Calculated properties

crystal, symmetry, case, functional, hole eff. mass (directional harmonic avg.) [m_0]
Ga4Al2P3As3, P3m1, +1% [11-20] uniaxial strain, DFT (LDA), 0.206